Simulation summary

Task: estimate the ωB97X-D3(BJ) result for gaseous Pt(CO)2(NMe3)⁺ (doublet, cation of: dicarbonyl(trimethylamine)platinum).
Answer: smallest platinum–carbon internuclear separation (central atom to ligand) 1.932 Å, maximum centre-to-ligand Pt–C distance 1.988 Å, Pt-N internuclear distance 2.124 Å, bond angle ∠(C–Pt–C) 99 °, C-Pt-N bond angle (min.) 98 ° and largest ∠C–Pt–N 163 °